DFT results

Within r2SCAN-L, BaAg2GaGe [P4/nmm] (remark: doubtful: it includes the strain energy of another functional's geometry) is found to have a formation energy of -0.30 eV/atom.
Within PBEsol, MgZn5O6 [C2/m] is found to have a formation energy of -1.59 eV/atom.
Within PBEsol, Sc6AlN7 [I4/mmm] is found to have a formation energy of -1.92 eV/atom.
VIr2Te6 [C2/m] was studied in SevenNet-0 (machine-learned potential), where its formation energy equals -0.29 eV/atom.
Sr3Lu4O9 [R32] was studied in r2SCAN, where its formation energy equals -3.52 eV/atom.
Ba3CaS4 [Cmmm] was studied in GAM, where its formation energy equals -1.80 eV/atom.
PtNiSi [P4/nmm] was studied in MACE-MPA-0 (machine-learned potential), where its formation energy equals -0.62 eV/atom.
Within HSE06, Sc2Sb [P4/nmm] (remark: doubtful: it includes the strain energy of another functional's geometry) is found to have a formation energy of -0.91 eV/atom.